Computed values

MgCd2Te3 (space group P3m1) by WC => theoretical smallest valence-to-conduction band gap at the same k-point 1.014 eV
PdAs₂ (palladium diarsenide) (space group C2/c) by LDA => Pd-site bond length averaged over the 4 nearest neighbours 2.410 Å
FeSi-type cobalt monogermanide by PBE => a 4.631 Å, calculated density 8.801 g/cm^3, average nearest-neighbor distance 2.378 Å, distance from germanium to the closest atom in its first coordination shell 2.378 Å, longest Ge–X distance (X = first-shell neighbor) 2.874 Å [experiment: a = 4.637 Å (FeSi type (B20)); CoGe (Ni3Sn4 type, C2/m): density 8.24 g/cm³ (pycnometric)]
Sn₂CaSrO₆ (space group P4/mmm) by PBEsol (remark: doubtful) => orientationally averaged effective hole mass (harmonic average) 1.001 m₀